* low-density amorphous InGaZnO4 (5.24 g/cm³), O atom (bonded to 1 In and 2 Zn; 3.30 Å from the defect) at interstitial H (charge +1; as a hydroxyl; nearest metals Zn at 2.4 Å, In at 2.5 Å, In at 2.7 Å, In at 2.7 Å and Zn at 3.6 Å): r²SCAN (remark: such values missed their lab check; a learned potential made the glass) quadrupole coupling C_Q of ¹⁷O 5.17 MHz, field-gradient asymmetry η 0.14
* gas-phase dissociative ionization e⁻ + SnCl2(NCMe) → SnCl(NCMe) + Cl⁺ + 2 e⁻, NCMe: acetonitrile: PBE0-D3(BJ)//ωB97X-D3(BJ) (remark: not checked against measurements) thermochemical threshold energy at 0 K 17.01 eV
* antipolar orthorhombic (Pbca) HfO2 with Sc on 6.25% of the cation sites, compensating vacancies on 1.56% of the O sites and uncompensated vacancies on 1.56% of the O sites, stress-free, one quasi-random Hf30Sc2O62 cell: r2SCAN+rVV10 volume per cation site 32.83 Å³
* gaseous MgCl(NCO): PBE0-D3(BJ) Mg-Cl distance (centre to ligand) 2.167 Å, Mg-N distance (centre to ligand) 1.861 Å, intrinsic atomic orbital charge on the central Mg 1.65 e, Bader charge on the central Mg 1.73 e
* AlClI adsorbed on the Al/Sc-terminated Al3Sc(111) surface: r2SCAN+rVV10//rev-vdW-DF2 (remark: the same calculation in rev-vdW-DF2 missed its lab check) formation energy (against Al(s), HCl(g), HI(g) and H2(g)) -3.44 eV
* electron-induced dipolar dissociation of gaseous TiOBr into Br⁻ and TiO⁺: ωB97M-V//ωB97X-D3(BJ) (remark: not checked against measurements) thermochemical threshold energy at 0 K 7.55 eV
* Si(001)/nitrided SiO2/HfO2 stack, O atom (bonded to 2 Si at 1.62 to 1.72 Å with an angle of 144°; 3.4 Å from the defect's centre; 1.2 Å into the amorphous SiO2 from the Si/SiO2 interface at the channel's lower face) at a Si dangling bond (backed by three Si) (charge -1; 0.2 Å into the Si from the Si/SiO2 interface at the channel's lower face) in a stack: r2SCAN ΔSCF on HSE06 geometries (remark: atoms' shifts narrowly missed their lab check; one small model of the interface) core-level O 1s binding-energy shift (relative to the same atom without the defect) -0.49 eV
* alpha-aluminium oxide, F diffusing interstitially, path: the lowest for long-range travel within one plane, charge +1: HSE06 (remark: a rival form or path lies close; not checked against measurements) lowest principal value of the saddle's elastic dipole less the ground state's orientation average (positive if it expands the crystal) -7.8 eV, middle principal value of the saddle's elastic dipole less the ground state's orientation average (positive if it expands the crystal) -5.2 eV, highest principal value of the saddle's elastic dipole less the ground state's orientation average (positive if it expands the crystal) 6.6 eV
* the reaction Ti(HN(CH3)2)(NH2)* → Ti(NH2)* + HN(CH3)2* on N/Ti-terminated TiN(100): RPBE//rev-vdW-DF2 (remark: this method puts whole depositions too far uphill) reaction energy (each species adsorbed separately) 0.54 eV
* gallium(III) nitride, complex formed by a Sc-for-Ga substitution and a vacant N site, overall spin moment 0 μB when the defect charge is +3, 1 μB when it is +2, metastable arrangement when it is +2: r²SCAN (remark: the pair isn't bound at some charges; one vibration describes it poorly; one charge would lose its carrier to a band; such values missed their lab check) Huang Rhys factor (charge +3, from the geometry of charge +2) 23, effective phonon energy (charge +3, along the +3/+2 configuration coordinate) 26 meV, Huang Rhys factor (charge +2, from the geometry of charge +3) 44, effective phonon energy (charge +2, along the +3/+2 configuration coordinate) 22 meV, emission width at 0 K (electron capture at charge +3) 0.33 eV
* sinoite (disilicon dinitride oxide), complex formed by a C-for-N substitution and a vacant O site, charge -1, atom: N with 3 Si at 1.70 to 1.75 Å, 2.8 Å from the defect: HSE06 ΔSCF on r2SCAN geometries (remark: such values missed their lab check) core-level N 1s binding-energy shift (relative to the perfect crystal) -0.96 eV
* the reaction SiBr* → Br* + Si* on Mo/Si-terminated tetragonal MoSi2(110): optB88-vdW//rev-vdW-DF2 (remark: the same calculation in rev-vdW-DF2 missed its lab check) activation barrier from the adsorbed reactant 0.02 eV
* (11-20) 4H-SiC with a nitrided SiO2 dielectric, N atom (bonded to 3 Si at 1.70 to 1.81 Å; 1.7 Å from the defect's centre; 0.9 Å into the 4H-SiC from the interface) at a Si dangling bond (backed by two C and one N) (charge +1; 0.9 Å into the 4H-SiC from the interface) in a stack: HSE06 (remark: one small model of the interface) intrinsic-atomic-orbital (IAO) charge of N (ground state) -1.04 e
* the gas-phase reaction NHBr2 → NBr2 + H: a collision-limit estimate on ωB97M-V//PBE0-D3(BJ) (remark: not checked against measurements) log10 of an upper bound on the high-pressure rate constant in s⁻¹ (200 °C) -22.2, log10 of an upper bound on the high-pressure rate constant in s⁻¹ (300 °C) -15.4, log10 of an upper bound on the high-pressure rate constant in s⁻¹ (400 °C) -10.6
* tetragonal lead titanium oxide (P4mm), Ta-for-Ti substitution: DD-RSH-CAM distance from the Ta atom to its nearest neighbour, O (charge +1) 1.80 Å, displacement of the Ta atom from the lattice site (charge +1) 0.13 Å, distance from the Ta atom to its nearest neighbour, O (charge 0) 1.82 Å, displacement of the Ta atom from the lattice site (charge 0) 0.16 Å
* S on the Ni site at the Σ3 (111)[1-10] symmetric tilt grain boundary of CsCl-type NiAl, 3.52 solutes per nm² of boundary: PBEsol + Landauer transport (remark: the same calculation in r2SCAN missed its lab check on pure metals' clean boundaries; the solute changed the boundary's structure; may not be converged) specific resistance added to the clean boundary's 0.607 fΩ m², specific resistance 1.29 fΩ m², mean electron reflection probability 58.2 %, Landauer conductance per area 0.4528 ×10¹⁵ S/m²
* amorphous In-Ga-Zn oxide (In:Ga:Zn = 2:2:1), O atom (bonded to 2 In and 1 Ga at 1.79 to 2.07 Å), defect-free, quenched sample 1: r²SCAN (remark: such values missed their lab check; a learned potential made the glass) quadrupole coupling C_Q of ¹⁷O 5.44 MHz, field-gradient asymmetry η 0.12
* Se + Ir system (two neutral atoms in free space), lowest potential curve found, separated-atom asymptote set to zero: scalar-relativistic CCSD(T) (remark: not checked against measurements) interaction energy (0.5 Å apart) 3098.7 eV, interaction energy (0.6 Å apart) 1618.2 eV, interaction energy (0.7 Å apart) 907.1 eV, interaction energy (0.8 Å apart) 540.7 eV, interaction energy (0.9 Å apart) 333.3 eV, interaction energy (1 Å apart) 207.9 eV
* one N atom replacing one O atom in a-Ga2O3, site: O, original bonds: O–Ga 1.83 Å, O–Ga 1.90 Å, O–Ga 1.93 Å: r²SCAN (remark: a learned potential made the glass; not checked against measurements, and a related check on crystals missed; a single hole may be bound too weakly; one site in one model) transition level below conduction band (+1/0) 1.65 eV, transition level below conduction band (0/-1) 1.02 eV, transition level above valence band (+1/0) 0.65 eV, transition level above valence band (0/-1) 1.27 eV
* H in-diffusion at Al-terminated RuAl(100), the most weakly bound atom of an adsorbed layer of 9.8 H atoms/nm² (7 per cell), with the others left on the surface, from its most stable site on the surface to that up to 2.15 Å deep, no tunneling: RPBE + harmonic transition-state theory on rescaled rev-vdW-DF2 geometries and vibrations (remark: not checked against measurements) log10 of the rate constant in s⁻¹ (200 °C) 1.7, log10 of the rate constant in s⁻¹ (300 °C) 3.7, log10 of the rate constant in s⁻¹ (400 °C) 5.0
* orthorhombic antipolar ZrO2 (space group No. 61, Pbca) containing magnesium on 9.38% of its cation sites and charge-balancing oxygen vacancies on 4.69% of its O sites, zero stress, one Zr29Mg3O61 special quasirandom structure (SQS): r2SCAN+rVV10 (remark: not checked against measurements; a more distorted form of the stress-free polar phase is lower) energy relative to the polar Pca21 phase -15.5 meV per formula unit
* the gas-phase reaction ZnCl(NHtBu) → ZnCl + NHtBu: a collision-limit estimate on ωB97M-V//PBE0-D3(BJ) (remark: not checked against measurements) log10 of an upper bound on the high-pressure rate constant in s⁻¹ (200 °C) -16.6, log10 of an upper bound on the high-pressure rate constant in s⁻¹ (300 °C) -10.4, log10 of an upper bound on the high-pressure rate constant in s⁻¹ (400 °C) -6.1
* Si28B6P4O75 glass (a borophosphosilicate with Si, B and P in the atomic proportions 14:3:2), one H2O molecule: r2SCAN+rVV10 (remark: not checked against measurements; the glass is a bond-switching model) solution energy at the lowest site (from the free gas, negative if bound, median over 5 cells) -0.73 eV, solution energy at the lowest site with zero-point energy (from the free gas, negative if bound, median over 5 cells) -0.61 eV
* elemental silicon, complex formed by Pt at a substitutional site and an interstitial H atom, q = 0, S = 1/2, approximate Cs symmetry: r2SCAN on HSE06 geometries net spin on all the H atoms 0.01 electrons, net spin on all the Pt atoms 0.19 electrons, net spin on all the Si atoms 0.80 electrons